Calculated properties

Compound, Symmetry, Theory, Result
LiCdSBr, P3m1, GGA-PBEsol, effective mass of electrons 0.20 m₀
Au2SbCuIn2, P-4m2, SevenNet-l3i5 (machine-learned potential), mean atomic volume 23.5 Å³/atom